First-principles data

GaTaCGe (P3m1) | SevenNet-0 (machine-learned potential) (remark: doubtful: it relaxed to a cell whose proportions differ from the given one's by over 8%) | volume: 17.0 Å³/atom
orthorhombic In3AuNi2 (Cmmm), +1% uniaxial strain along [010] | PET-OMat-S (machine-learned potential) | volume: 19.4 Å³/atom
rhombohedral InBiO3 (R32) | DFT-PBEsol | calculated smallest direct gap: 1.671 eV
monoclinic Sc3BN4 (Pm), at 6 GPa | DFT-PBEsol | lattice constant a: 4.519 Å | lattice constant b: 3.501 Å | lattice constant c: 11.53 Å | density: 3.674 g/cm³ | mean distance to the nearest neighbour: 1.826 Å | shortest distance from B to its first shell of neighbours: 1.428 Å
hexagonal K3Cl2I (P-6m2), at 6 GPa | GW (G0W0@LDA) | calculated band gap: 5.51 eV
PtPdSi2 (Pmn21), +2% biaxial strain in the (010) plane, other dimensions held | DFT (r2SCAN) | mean distance to the nearest neighbour: 2.434 Å | shortest distance from Pd to its first shell of neighbours: 2.420 Å | longest distance from Pd to its first shell of neighbours: 3.002 Å
TiTaW2Mo4 (R-3m) | DFT-PBEsol | lattice constant a: 4.454 Å | lattice constant c: 21.83 Å | density: 13.02 g/cm³ | mean distance to the nearest neighbour: 2.712 Å
Li8SiGeO8 (Amm2), -0.8% uniaxial strain along [010] | PET-OMAD-S (machine-learned potential) | volume: 9.2 Å³/atom
orthorhombic HfTi3CN3 (Amm2) | DFT-PBE | density of states within about 0.2 eV of the Fermi level: 0.378 states/eV per atom
monoclinic PtZrAs2Cl2 (P2/m) | DFT-PBE | density of states within about 0.2 eV of the Fermi level: 0.364 states/eV per atom
trigonal MoWCSi (P3m1), -2% biaxial strain in the (0001) plane | DFT-PBE | calculated band gap: 0.00 eV
orthorhombic InSbS4 (Cmmm), at 8 GPa | DFT-PBEsol (remark: doubtful) | density of states within about 0.2 eV of the Fermi level: 0.149 states/eV per atom